{"formula": "HfTaRu2", "sg": "Fm-3m", "xc": "r2SCAN meta-GGA", "interband contribution to ε2 at 0.5 eV": 71, "interband contribution to ε2 at 0.75 eV": 31, "interband contribution to ε2 at 1 eV": 16, "interband contribution to ε2 at 1.25 eV": 15, "interband contribution to ε2 at 1.5 eV": 14, "interband contribution to ε2 at 2 eV": 15}
{"formula": "Sr2MgSn6", "sg": "P-3m1", "xc": "r2SCAN meta-GGA", "interband contribution to ε2 at 3 eV": 14, "interband contribution to ε2 at 5 eV": 4.5}